Computed values

La5As4S (#71)
functional: r2SCAN+rVV10
compression modulus: 75 GPa

Na4Li5B3O9 (#15)
functional: r2SCAN
compression modulus: 70 GPa

Y3BO6 (#36)
functional: r2SCAN
compression modulus: 148 GPa

RhCoSrP2 (#119)
functional: r2SCAN
compression modulus: 85 GPa

BaTl2O2 (#166)
functional: r2SCAN+rVV10
compression modulus: 38 GPa

In2Ba3P4 (#15)
functional: r2SCAN+rVV10
compression modulus: 46 GPa

C17H12ClNO (#2)
functional: r2SCAN+rVV10
compression modulus: 12 GPa

Mg5Pd4Au (P4/mmm)
functional: r2SCAN
compression modulus: 101 GPa